compound	symmetry	case	functional	remark	result
Y2Co6Al3B	P-6m2	-3% uniaxial strain along [0001], other dimensions held	r²SCAN	doubtful	spin polarization around the Fermi energy -45.30 %; total energy per atom referenced to zero strain 9.808 meV/atom; uniaxial stress (tension positive) -7.807 GPa
BaMoWO6	P-31m	-	PBEsol	doubtful: a missing or small moment may come from starting with too little spin, or none	spin polarization around the Fermi energy 23.88 %
Sc4MoIr3	I4/mmm	-	MS1	doubtful	spin polarization around the Fermi energy -43.44 %; highest spin magnetic moment among all atomic sites 1.185 μ_B
Co2Cu5Ni5	C2/m	ε_biax = +0.75% in the (001) plane	HSE06	-	spin polarization around the Fermi energy -17.13 %; highest spin magnetic moment among all atomic sites 2.224 μ_B
Cr3Fe	Cmcm	ε_biax = -0.8% in the (001) plane	MVS	doubtful	spin polarization around the Fermi energy 43.70 %; highest spin magnetic moment among all atomic sites 2.436 μ_B
Y3TiCo8	R3m	-	OFR2	doubtful	spin polarization around the Fermi energy -43.92 %; highest spin magnetic moment among all atomic sites 1.255 μ_B
Ce2IrRh5B2	I4/mmm	-	PBEsol	-	spin polarization around the Fermi energy 17.56 %; highest spin magnetic moment among all atomic sites 0.067 μ_B
TiMnAs	P-62m	uud state	PBEsol	-	spin polarization around the Fermi energy 11.61 %; highest spin magnetic moment among all atomic sites 1.430 μ_B; ΔE vs. the calculation with initially parallel spins -41.91 meV per Mn atom